First-principles data

| Formula | Space group | System | Method | Remark | Electron effective mass [m₀] |
|---|---|---|---|---|---|
| HgZn3S4 | P3m1 | +2% biaxial strain in the (0001) plane | r2SCAN | - | 0.16 |
| C2H8FN4O4P | Cc | -0.8% uniaxial strain along [001] | rVV10 | doubtful | 3.36 |